Computed values

With vdW-DF3-opt2, we obtain for rhombohedral Bi2Se3 [R-3m] a volumetric mass density of 7.54 g/cm^3 and a decomposition energy (negative if stable) of -67 meV atom⁻¹. In the lab, Bi2Se3 (R-3m) shows a density of 7.66 g/cm³ (rhombohedral, 293 K).
With HSE, we obtain for Mg8Si7PoF48 [P-1] a calculated VBM–CBM gap of 7.42 eV.
Calculations on ScTi4N4 [P2/c] with r²SCAN yield an elastic shear modulus of 142 GPa and a Young modulus of 350 GPa.
With r²SCAN, we obtain for the (401) surface plane of KCuSe2 [P4/mbm] (remark: perhaps lowered by a distortion) a surface formation energy of 0.28 J/m^2.
Calculations on Y2Hf3Te2 [I4/mmm] with r²SCAN yield a total magnetic moment per atom of 0.00 μB per atom.
With HSE, we obtain for K3NbTeS3 [Pm] a calculated VBM–CBM gap of 2.47 eV.
Calculations on ThTeS [P4/nmm] with r²SCAN yield an elastic shear modulus of 36 GPa and a Young modulus of 94 GPa.
With HSE, we obtain for Mg4ZnO5 [Cmc2_1] a volume of 11.8 Å^3/atom.
With r²SCAN, we obtain for Nb5Si3 [I4/mcm] an elongation of the crystal's equilibrium form of 1, a flatness of the equilibrium crystal habit of 1.13, a surface area fraction of the dominant form on the equilibrium crystal shape of 34 %, a mean surface energy of the equilibrium morphology of 2.41 J/m^2, an E_form (5 nm NP) of -0.397 eV per atom and a sphericity of the equilibrium crystal shape of 0.97.
Calculations on Ba5BeTa24O66 [P1] with r²SCAN yield a volume of 13.3 Å^3/atom.
Calculations on Y17Fe6SbO36 [P1] with r²SCANh yield a calculated band gap including spin-orbit coupling of 2.44 eV, a volumetric mass density of 5.28 g/cm^3 and a decomposition energy (negative if stable) of 39 meV atom⁻¹.
With HSE, we obtain for PbCu2GeS4 [P3_121] a heat of formation of -0.46 eV per atom.
With r²SCAN, we obtain for the (100) surface plane of BeAl2SnN4 [Pmc2_1] a surface formation energy of 2.18 J/m^2.
Calculations on Ti10BSb6 [P-31m] with r²SCAN yield a heat of formation of -0.63 eV per atom.
With r²SCAN, we obtain for the (310) surface plane of CaCdBe2F8 [I-4m2] a surface formation energy of 0.55 J/m^2.
Calculations on ThCr2Si2-type SrPd2Sb2 [I4/mmm] with r²SCAN yield a total magnetic moment per atom of 0.00 μB per atom.
With r²SCAN+U, we obtain for CoAsO4 [I4_1md] a volume of 8.9 Å^3/atom.
Calculations on CsCl-type RbF with r²SCAN+rVV10 yield a volumetric mass density of 4.64 g/cm^3, a decomposition energy (negative if stable) of 30 meV atom⁻¹ and a cohesive energy of 3.74 eV per atom. Experiment gives RbF (Fm-3m) a cohesive energy of 3.68 eV per atom. Experiment gives RbF (rock-salt, Fm-3m) a density of 3.74 g/cm³.
With r²SCAN, we obtain for Fe3AlSb [I4/m] a volumetric mass density of 6.53 g/cm^3, a decomposition energy (negative if stable) of 98 meV atom⁻¹, a cohesive energy of 4.08 eV per atom and a total DOS at the Fermi energy of 0.37 per eV per atom.
With RPBE, we obtain for MnCo [Pm-3m] (remark: on (100)) a DFT-RPBE potential of zero charge (pzc) of -0.95 V and an EDL capacitance calculated with the RPBE functional of 19.7 μF/cm².
With r²SCAN+rVV10, we obtain for InAlP2 [Pmc21] a volume of 22.8 Å^3/atom.
Calculations on the (112) surface plane of Sr2IrSbO6 [P2_1/c] with r²SCAN yield a surface formation energy of 1.33 J/m^2.
Calculations on Rb2Sc2Te3S [R3m] with r²SCAN+rVV10 yield a volume of 30.9 Å^3/atom.
Calculations on Na3AlTe3 [Cmce] (start: r²SCAN) with GW (G0W0@r²SCAN) yield a calculated VBM–CBM gap of 4.05 eV.